Calculations on Ag replacing Zn in wurtzite ZnO [P6_3mc] (charge 0, spin 1/2, about C3v symmetry, nucleus: Zn with 4 O at 1.94 to 1.98 Å, 3.3 Å from the atom with the most spin, mean of 6 alike) with PBEsol on HSE06 geometries yield an eQV_zz/h (⁶⁷Zn) of -5.46 MHz and a Voronoi atomic spin population ρ of 0.002 electrons.

With DD-PBE0 on HSE06 geometries, we obtain for Zn on Ga's site in InGaZnO4 [P2/m] (Ga and Zn ordered in rows, charge 0, spin 1/2, about Cs symmetry, nucleus: Zn with 4 O at 1.94 to 1.98 Å, part of the defect, 2.52 Å from the atom with the most spin) an eQV_zz/h (⁶⁷Zn) of 6.61 MHz and a Voronoi atomic spin population ρ of 0.009 electrons.